First-principles data

r²SCAN run on Al3H4F5 in C2/c finished: modulus of rigidity (G) = 55 GPa, elastic modulus = 114 GPa
r²SCAN run on Zn4B6O12S in I-43m finished: B_0 = 192 GPa
r²SCAN run on Zr3AlO in Cmcm finished: modulus of rigidity (G) = 82 GPa, elastic modulus = 207 GPa
r²SCAN run on FeCu in Cmme finished: B_0 = 162 GPa